r2SCAN+rVV10 predicts that polar orthorhombic (Pca21) HfO2 with Yb on 12.5% of the cation sites and compensating vacancies on 3.12% of the O sites (stress-free, one quasi-random Hf28Yb4O62 cell, uniform polarization reversal with the polar and spacer layers swapping roles) has a mean travel of the anions relative to the cations of 0.492 Å and an effective charge of an anion over its travel of -1.96 e.